HSE06 hybrid DFT run on Gd₂C (space group R-3m), uniaxial strain ε = -3% along [0001] finished: average volume per atom = 23.4 A^3/atom